| Crystal | Space group | Case | Theory | Computed width of the largest electronic gap close to E$_{F}$ [eV] | Computed energy gap between occupied and unoccupied states [eV] |
|---|---|---|---|---|---|
| SnGe2SSe2 | P3m1 | Ga substituting for Sn (next to 3 S and 3 Se), 16.7% Ga | TASK | 0.476 | 0.000 |